hexagonal BN, hydrogen-vacancy pair (H_i–Vac_N), experimental lattice parameters, charge state 0, Cs symmetry
functional: HSE06 hybrid DFT
hydrogen–boron bond distance in the defect center: 1.179 Å